Calculated properties

## BaNiCu2 (R3m), neutral Vac_Cu (site 2 of 2), 32-atom supercell
PBEsol results
density of states within about 0.4 eV of the Fermi level: 0.599 states/eV per atom

## ScPd2Ag (P4/mmm), neutral Sc vacancy, 32-atom cell
optPBE-vdW results
density of states within about 0.4 eV of the Fermi level: 0.177 states/eV per atom

## Hf2Zr3N4 (P-3m1)
PBEsol results
density of states within about 0.4 eV of the Fermi level: 0.471 states/eV per atom

## ZrNb2WN4 (P3m1), Mo_Nb (site 1 of 2), sublattice concentration 1/8
vdW-DF3-opt1 results
density of states within about 0.4 eV of the Fermi level: 0.322 states/eV per atom